Simulation summary

Task: estimate the DFT (PBEsol) result for Cr3ZrCN3 (No. 156).
Answer: density of states within about 0.2 eV of the Fermi level 0.699 states/eV per atom, spin polarisation near the Fermi level -8.47 % and largest spin moment on one atom 0.139 μB

Q: What does DFT (PBE) give for Au4SnSb (No. 146) (at 8 gigapascals)?
A: The density of states within about 0.2 eV of the Fermi level is 0.341 states/eV per atom.

Task: estimate the DFT (PBE) result for CaB3C3 (No. 160).
Answer: density of states within about 0.2 eV of the Fermi level 0.350 states/eV per atom

Task: estimate the DFT (r2SCAN) result for FeCo2Cu (No. 123) (constrained to the FeCo2Pd lattice).
Answer: density of states within about 0.2 eV of the Fermi level 0.518 states/eV per atom, mean Fermi velocity 4.532 10⁵ m/s, spin polarisation near the Fermi level -55.00 % and largest spin moment on one atom 3.010 μB